Computed values

## (001)-oriented tetragonal P4mm BaTiO3 sandwiched between SrO-terminated SrRuO3(001) (bottom) and Ag(001) (top), with the electrodes shorted, 17 cation planes thick, ending in TiO2, cubic perovskite SrRuO3 and fcc Ag strained to fit the film, abrupt single-domain model, polarized away from the top interface, reached by spontaneous reversal from the opposite polarity, planes counted from the interface that the polarization points away from
r2SCAN+rVV10 results
remark: not checked against measurements
out-of-plane polar cation–anion displacement in cation layer 13: 0.15 angstrom
out-of-plane polar cation–anion displacement in cation layer 14: 0.13 angstrom
out-of-plane polar cation–anion displacement in cation layer 15: 0.15 angstrom
out-of-plane polar cation–anion displacement in cation layer 16: 0.14 angstrom
out-of-plane polar cation–anion displacement in cation layer 17: 0.11 angstrom